Q: What does r2SCAN+rVV10 give for Mo2Se2Te4Ti in P3m1?
A: The formation energy is -0.59 eV/atom.

Task: estimate the rVV10 result for Re2STe7Zr2 in P3m1.
Answer: formation energy -0.33 eV/atom

Task: estimate the rev-vdW-DF2 result for Ta2WPtSe8 in P-6m2.
Answer: formation energy -0.51 eV/atom

Task: estimate the r²SCAN result for NbPtS3Se in P3m1 (remark: doubtful: it includes the strain energy of another functional's geometry).
Answer: formation energy -0.77 eV/atom

Q: What does r2SCAN+rVV10 give for AlSc4N5 in R-3m (remark: doubtful: it includes the strain energy of another functional's geometry)?
A: The formation energy is -2.09 eV/atom.

Task: estimate the HSE06 result for MgAg2GeTe4 in P1.
Answer: formation energy -0.37 eV/atom

Task: estimate the MS-B86bl result for Al2Co2NiTi in Amm2 (remark: doubtful: it includes the strain energy of another functional's geometry).
Answer: formation energy -0.58 eV/atom

Task: estimate the r²SCAN result for Al3CuRh2 in P4/mmm.
Answer: formation energy -0.87 eV/atom

Q: What does MACE-MPA-0 (machine-learned potential) give for SnSr2Te3 in P-3m1?
A: The formation energy is -1.25 eV/atom.

Q: What does SG4 give for CdCu2In2Se5 in Cm?
A: The formation energy is -0.40 eV/atom.

Q: What does rev-vdW-DF2 give for PtSeTe in P63mc?
A: The formation energy is -0.05 eV/atom.

Q: What does RPA@PBEsol give for ZrCo5 in P6/mmm (remark: doubtful: it includes the strain energy of another functional's geometry)?
A: The formation energy is -0.08 eV/atom.